formula & symmetry & system & theory & remark & formation energy [eV] \\
\hline
Zr$_2$Sn$_2$S$_7$Se & Pm & neutral native zirconium interstitial, 24-atom cell, from the pure elements & optB88-vdW & doubtful: it includes the strain energy of another functional's geometry & -3.57 \\
Ge$_2$OF$_4$ & Cc & neutral vacant fluorine site (site 4 of 4), 28-atom cell, from the pure elements & rVV10 & - & 3.90 \\
ordered Zr$_{0.5}$Ti$_{0.5}$Se$_2$ & C2/m & neutral vacant selenium site (next to 2 Ti and 1 Zr), 36-atom cell, from the pure elements & DFT (LDA) & doubtful: it includes the strain energy of another functional's geometry & 1.82 \\
Ga$_2$Al$_6$As$_5$Sb$_3$ & Cm & neutral native arsenic interstitial, 48-atom cell, from the pure elements & PBEsol+D3(BJ) & doubtful: it includes the strain energy of another functional's geometry & 2.13 \\